An O atom (bonded to 1 In and 2 Ga; 3.26 Å from the defect) at an O vacancy (charge +2; the missing O was bonded to 1 Ga and 2 Zn; nearest metals Zn at 2.1 Å, Zn at 3.1 Å, Zn at 3.3 Å, Zn at 3.4 Å and In at 3.4 Å) in low-density amorphous InGaZnO₄ (5.24 g/cm³) was studied in r²SCAN (remark: not checked against measurements; a learned potential made the glass; includes a lasting rearrangement of the glass; without the cell's charged background, about 0.2 eV higher per unit of positive charge; with the core hole its sign may differ), where its O 1s binding energy shift in the initial-state approximation, relative to the O mean in the pristine film equals 0.53 eV and its initial-state contribution to the O 1s binding energy shift, referenced to the same atom with no defect present equals 0.04 eV.